Q: What does rev-vdW-DF2 give for Al(CH3CH(CH2)CH3)(Me-amd) adsorbed on Al/Cu-terminated η2-CuAl(001) (axes b < c < a) (Me-amd: N,N'-dimethylacetamidinate)?
A: The internal Al-N bond length of the adsorbate is 1.97 Å and the longest C-N bond length in the adsorbate is 1.55 Å.